First-principles data

Task: estimate the r²SCAN+rVV10 result for the band of the O-H stretch of hydrogen-bonded OH bonded to Si (one mode per cell) at the reacting site after the step O-H* + SiPh(OMe)3 → O-SiPh(OMe)2* + MeOH on amorphous SiO2 with 4.1 OH per nm² (1.5 nm² cell) (remark: such values missed their lab check in r2SCAN+rVV10; one small patch, and a learned potential made the glass; the product may have lower forms).
Answer: harm. freq. 3474 cm-1 and harmonic wavenumber ν̃ of the deuterated analogue (D instead of H) 2534 cm-1

Q: What does r²SCAN+rVV10 give for a loss peak (mostly the Si-H stretch of SiH bonded to three Si) in the infrared difference spectrum (after less before, reacting groups only, field normal to the surface, 20 cm-1 line width) of the step GeH3* → GeH* + H2(g) (at two bonded surface atoms (Si-GeH3 and Si-H)) on otherwise H-passivated (110) surface of Si (1.3 nm² cell) (remark: the product may have lower forms)?
A: The harm. freq. is 2156 cm-1.

Q: What does r²SCAN+rVV10 give for the band of the O-H stretch of weakly hydrogen-bonded OH bonded to Hf (the lower in wavenumber of 2 such; one mode per cell) at the reacting site after the step O-H* + HfI4 → O-HfI3* + HI on hydroxylated monoclinic HfO2(-111), with 2.3 terminal OH and 2.3 bridging OH per nm² (1.3 nm² cell) (remark: such values missed their lab check in r2SCAN+rVV10; the product may have lower forms)?
A: The harm. freq. is 3687 cm-1 and the harmonic wavenumber ν̃ of the deuterated analogue (D instead of H) is 2684 cm-1.

Q: What does rev-vdW-DF2 give for the band of the C-C stretch of CH bonded to two C (mixed with the C-C stretch of CH bonded to two C and Cu; the 2nd highest in wavenumber of 3 such; one mode per cell) at the reacting site after the step aniline → NHPh* + H* (aniline dissociates at a bond to H) on pristine Cu(111) slab (0.9 nm² cell) (remark: such values missed their lab check in r2SCAN+rVV10; the product may have lower forms)?
A: The harm. freq. is 1337 cm-1.

Task: estimate the rev-vdW-DF2 result for the band of the N-H stretch of weakly hydrogen-bonded NH bonded to two Si (2 modes per cell) at the reacting site before the step N-H* + SiH2I2 → N-SiH2I* + HI on β-Si₃N₄(0001) with surface densities of 6.0 nm⁻² for NH₂ and 6.0 nm⁻² for NH (1.5 nm² cell) (remark: such values missed their lab check in r2SCAN+rVV10).
Answer: intensity-weighted mean harmonic frequency 3260 cm-1

Q: What does RPBE at r²SCAN's lattice give for the Hᵢ–Ga_Al center in alpha-Al₂O₃ in #167 (charge -1, C3 symmetry, local vibrational mode: the 2nd highest of 2, a bend or wag of H across its bonds to Ga and Al, 2-fold degenerate)?
A: The harm. freq. is 1256 cm-1.

Task: estimate the RPBE at r²SCAN's lattice result for interstitial H next to interstitial H in HfZrO4 in Pc (polar orthorhombic phase, Hf and Zr in alternate (001) planes, charge 0, C1 symmetry, local vibrational mode: the 3rd highest of 4, mainly a rattling of the whole H2 molecule).
Answer: harm. freq. 952 cm-1

Task: estimate the ωB97X-D3(BJ) result for gaseous SbBr3⁻ (doublet, anion of: antimony tribromide).
Answer: harmonic vibrational wavenumber (mode 1 of 6, in increasing order) 27 cm-1, harmonic vibrational wavenumber (mode 2 of 6, in increasing order) 56 cm-1, harmonic vibrational wavenumber (mode 3 of 6, in increasing order) 83 cm-1, harmonic vibrational wavenumber (mode 4 of 6, in increasing order) 154 cm-1, harmonic vibrational wavenumber (mode 5 of 6, in increasing order) 165 cm-1 and harmonic vibrational wavenumber (mode 6 of 6, in increasing order) 253 cm-1

Task: estimate the r2SCAN result for interstitial H next to interstitial N in wurtzite AlN in P63mc (charge -2, Cs symmetry, local vibrational mode: the 3rd highest of 4).
Answer: harm. freq. 1200 cm-1 and harmonic vibrational frequency (72-site supercell, single k-point) 1198 cm-1